Computed values

We ran DFT-PBE on a (112̄0) slab of CdMnSe₂ in R3m (8.6 Å film) and found that its surface formation energy is 0.31 J m-2.
We ran PBEsol+U on a (100) slab of rutile titanium(IV) oxide (6.9 Å film) (remark: doubtful: it includes the strain energy of another functional's geometry) and found that its surface formation energy is 1.01 J m-2. Experiment gives TiO2 (rutile, P42/mnm) a mean surface energy of 2.2 J/m² (calorimetry).